Computed values

α-cristobalite SiO2(101) surface with 4.9 single silanol groups per nm², band of the antisymmetric Ru-C stretch of CH bonded to two C and Ru (mixed with the skeletal bend at CH bonded to two C and Ru; one mode per cell) at the reacting site before the step O-Ru(C5H5)* + H2O → O-Ru(OH)* + CpH (earlier: RuCp2 binds at O-H and loses Cp as CpH), 1.6 nm² cell
functional: r²SCAN+rVV10
remark: such values missed their lab check in r2SCAN+rVV10
ω_harm: 476 cm^-1
harmonic frequency with H replaced by D: 450 cm^-1

β-Si3N4(0001) functionalized with NH2 at 6.0/nm² and NH at 6.0/nm², band of the scissor of NH2 bonded to Hf (2 modes per cell) at the reacting site after the step N-Hf(NH2)(NEtMe)2* + NH3 → N-Hf(NH2)2(NEtMe)* + HNEtMe (earlier: Hf(NEtMe)4 binds at N-H and loses NEtMe as HNEtMe, then NH3 replaces the grafted group's NEtMe with NH2, releasing HNEtMe), 1.5 nm² cell
functional: r²SCAN+rVV10
remark: such values missed their lab check in r2SCAN+rVV10; the product may have lower forms
intensity-weighted average harmonic wavenumber: 1534 cm^-1
harmonic frequency with H replaced by D: 1142 cm^-1

hydroxylated m-HfO2(001) surface at a bridging OH coverage of 7.6 nm⁻², band of the antisymmetric Mo-O stretch of O bonded to two Hf and Mo (mixed with the symmetric Hf-O stretch of O bonded to two Hf and Mo; the lower in wavenumber of 2 such; one mode per cell) at the reacting site after the step O-H* + O-MoO2Cl* → (O)2MoO2* + HCl (earlier: MoO2Cl2 binds at O-H and loses Cl as HCl), 1.1 nm² cell
functional: r²SCAN+rVV10
remark: such values missed their lab check in r2SCAN+rVV10; the product may have lower forms; less sure, as it couples to atoms that were held
ω_harm: 555 cm^-1

H-terminated Si(110) (apart from the reaction site), band of the antisymmetric deformation of SiH3 bonded to Si (2 modes per cell) at the reacting site after the step Si2H6(g) → Si2H5* + H* (at two bonded surface atoms (bare Si and bare Ge)), 1.3 nm² cell
functional: r²SCAN+rVV10
remark: the product may have lower forms
intensity-weighted average harmonic wavenumber: 945 cm^-1
harmonic frequency with H replaced by D: 677 cm^-1

cubic BAs (F-43m), vacant B site complexed with a C dopant on an As site, charge -1, C3v symmetry, local vibrational mode: the 3rd highest of 5, mostly of atoms other than the defect's C, in a phonon gap
functional: RPBE at r²SCAN's lattice
remark: its lab check passed, but had no case like this; the ground state's spin is unsure; another spin is lower in r2SCAN
harmonic frequency calculated in the 64-atom host supercell with one k-point: 544 cm^-1

wurtzite GaN (P63mc), B on Ga's site next to B on Ga's site, charge +1, C1 symmetry, local vibrational mode: the 12th highest of 13 found about its light atoms, in a phonon gap
functional: DFT (r2SCAN)
remark: its lab check passed, but had no case like this; further local modes may be missing
harmonic vibrational wavenumber: 404 cm^-1
harmonic frequency with both ¹¹B atoms of the defect replaced by ¹⁰B: 408 cm^-1

2H-WS2 (P63/mmc), C on S's site next to C on S's site, 2H polytype, at the measured lattice, charge -1, D3h symmetry, local vibrational mode: the 4th highest of 5, shared by the defect's C and C
functional: DFT (r2SCAN)
harmonic vibrational wavenumber: 509 cm^-1
harmonic wavenumber for ¹²C → ¹³C isotopic substitution at both C sites of the defect: 492 cm^-1

zinc-blende InP (F-43m), vacancy of P next to interstitial H, charge +2, C3v symmetry, local vibrational mode: the highest of 2, mainly a stretch of In-H
functional: PBEsol at r²SCAN's lattice
harmonic frequency calculated in the 64-atom host supercell with one k-point: 1306 cm^-1

adsorbate-free Ru(0001), band of the rock of CH3 bonded to three Ru (the higher in wavenumber of 2 such; one mode per cell) at the reacting site after the step InMe3 → InMe2* + Me*, 1.0 nm² cell
functional: DFT (PBEsol)
remark: such values missed their lab check in r2SCAN+rVV10; the product may have lower forms
ω_harm: 451 cm^-1

w-AlN, N self-interstitial complexed with a B dopant on an Al site, charge +3, Cs symmetry, local vibrational mode: the highest of 5, shared by the defect's N and B
functional: RPBE at r²SCAN's lattice
remark: the structure may be metastable in r2SCAN
harmonic vibrational wavenumber: 1328 cm^-1

wurtzite ZnO, Li dopant on a Zn site complexed with an Al dopant on a Zn site, charge 0, Cs symmetry, local vibrational mode: the highest of 10, mainly a stretch of O-Al
functional: PBEsol at r²SCAN's lattice
remark: its lab check passed, but had no case like this
harmonic vibrational wavenumber: 713 cm^-1

adsorbate-free Cu(111), band of the C-H stretch of CH bonded to two C (one mode per cell) at the reacting site after the step RuCp2 → Ru(C5H5)* + C5H5*, 0.9 nm² cell
functional: rev-vdW-DF2
remark: such values missed their lab check in r2SCAN+rVV10; the product may have lower forms
ω_harm: 3069 cm^-1

amorphous InGaZnO4 with 6.9 OH per nm², band of the Ga-O stretch of O bonded to Ga and Si (mixed with the Si-O stretch of O bonded to Ga and Si; 2 modes per cell) at the reacting site after the step O-H* + O-SiH3* → (O)2SiH2* + H2 (earlier: SiH3(NiPr2) binds at O-H and loses NiPr2 as HNiPr2), 1.2 nm² cell
functional: rev-vdW-DF2
remark: such values missed their lab check in r2SCAN+rVV10; one small patch, and a learned potential made the glass; the product may have lower forms
intensity-weighted average harmonic wavenumber: 527 cm^-1